Simulation summary

Compound; Symmetry; Method; Volume per atom [Å^3/atom]
EuSb2O4I; P4/mmm, tetragonal; LDA+U; 16.7